1. BaMg$_3$ (P6$_3$/mmc), (0001) slab, 8.0 Å slab: r2SCAN computed band gap 0.00 eV